According to DFT-PBEsol, Sr₅CaZn₄Ga₂ (space group P3m1) has a formation enthalpy of -0.23 eV per atom.